Computed values

formula	system	theory	remark	result
hydroxylated m-HfO2(-111) with terminal and bridging OH coverages of 2.3 and 2.3 nm⁻²	N atom (bonded to 2 C and Si, and to Hf of the surface) of intact adsorbed SiH3(NEt2), coverage 0.76 per nm²	HSE06 ΔSCF on r²SCAN+rVV10 geometries	its lab check passed, but had no case like this	N 1s binding energy (referenced to the vacuum level of the adsorbate-free surface, calibrated to one measured line) 403.10 eV
amorphous Si3N4 slab with 4.3 F/nm² and 4.3 NH/nm² on its surface	surface N atom (bonded to H and 2 Si, and to Ga of the adsorbate; 0.8 Å below the adsorbate-free surface's top heavy atom) beside intact adsorbed GaMe3, coverage 0.86 per nm²	HSE06 ΔSCF on r²SCAN+rVV10 geometries	its lab check passed, but had no case like this; one small patch, and a learned potential made the glass; the surface is metastable, as it has a lower form	N 1s binding energy (referenced to the vacuum level of the adsorbate-free surface, calibrated to one measured line) 403.30 eV; N 1s core-level shift with respect to the substrate line 0.39 eV